Simulation summary

Within r2SCAN ΔSCF on r2SCAN+rVV10 geometries, an F atom (bonded to Si) of intact adsorbed SiF4 on amorphous HfO2 with 6.7 F per nm² (coverage 0.84 per nm²) (remark: not checked against measurements; one small patch, and a learned potential made the glass; the surface is metastable, as it has a lower form; a bond of the surface opens) is found to have a F 1s BE shift (reference: F attached to Si in SiF4 vapor) of -2.49 eV, an initial-state component of the F 1s binding energy shift with respect to F bound to Si in gaseous SiF4 of -1.08 eV and a screening contribution to the F 1s binding energy shift with respect to F bound to Si in gaseous SiF4 of -1.41 eV.
Within r2SCAN ΔSCF on r2SCAN+rVV10 geometries, an F atom (in F5W; bonded to W; F-W 1.89 Å; one of 4 alike) of the adsorbed product of the step WF6 → WF5* + F* on pristine GaAs(110) (θ = 0.74 nm⁻²) (remark: not checked against measurements; the product may have lower forms; less sure, as electrons probably drifted into a level that the hole pulls down) is found to have a F 1s BE shift (reference: F attached to W in WF6 vapor) of -3.24 eV and a screening contribution to the F 1s binding energy shift with respect to F bound to W in gaseous WF6 of -2.65 eV.